When K2TeOF4 (No. 63) (P = 4.5 GPa) is calculated with HSE06@PBE, the computed minimum direct band gap is 6.497 eV.
We ran PET-OMAD-S (machine-learned potential) on ZrMo5N6 (No. 12) (remark: without LO-TO splitting) and found that its highest phonon wavenumber at q = 0 (without LO–TO splitting) is 617 cm^-1.
We ran PET-OMAD-S (machine-learned potential) on Li6MgCl8 (No. 225) ((110) in-plane biaxial strain of -1.5%) and found that its total energy per atom referenced to zero strain is 1.542 meV/atom and its mean in-plane stress (negative in compression) is -0.972 GPa.
We ran PET-MAD-S 1.6 (machine-learned potential) on W3MoS12 (No. 99) and found that its lowest optical phonon frequency at Γ (imaginary shown as negative) is -90.49 cm^-1.
We ran RPBE on ZnSiN2 (P3m1) and found that its electron band mass is 0.23 m0.
We ran DFT (r2SCAN) on half-Heusler TiCoSb (P = 6 GPa) and found that its electron band mass is 1.96 m0.
We ran DFT (PBEsol) on PbFCl-type SmOCl ((110) in-plane biaxial strain of +0.8%) and found that its lattice strain perpendicular to the (110) planes is -0.528 %.
When Y3Al2BN6 (No. 156) is calculated with DFT (PBE), the computed band-gap energy is 1.7 eV.
When Li3Te4TaO12 (No. 1) is calculated with DFT (PBE), the largest Li–ligand distance in the first coordination shell is 2.058 Å.
When TiSn2Si3O12 (P2) is calculated with DFT (PBEsol), the electron band mass is 0.84 m0.
We ran DFT (PBE) on rock-salt VN and found that its calculated density is 6.125 g/cm^3, its mean nearest-neighbor separation is 2.065 Å, its unit cell dimension a is 4.130 Å and its mean bond length between the V site and its 6 nearest neighbours is 2.065 Å. In the lab, VN (Fm-3m) shows a density of 6.13 g/cm³ (rock-salt (B1), theoretical density from lattice constant) and a = 4.129 Å (fcc).
We ran LAK on a sheet of BSb and found that its computed minimum direct band gap is 0.293 eV.